Crystal & Symmetry & System & Functional & Remark & Result \\
\hline
natisite-type TiLi2GeO5 & - & Bi at the Ge position, 1 in every 4 substituted & LDA+U & - & total spin magnetic moment of the cell 1 Bohr magnetons; maximum local spin moment 0.176 Bohr magnetons \\
Ga6P2As3Sb & Cm, #8 & - & r2SCAN & - & atomic volume 22.8 A^3/atom \\
NiFe4 (010) & Fmmm, #69 & slab thickness = 6.0 Å & PBEsol & - & mean density of states in a window of roughly ±0.2 eV centred on EF 0.969 states/eV per atom; near-EF spin polarization -57.70 %; maximum local spin moment 2.887 Bohr magnetons \\
AgNi (11-20) & P-6m2, #187 & slab thickness = 5.5 Å & PBE & doubtful & magnetization M 0.22 μB per atom \\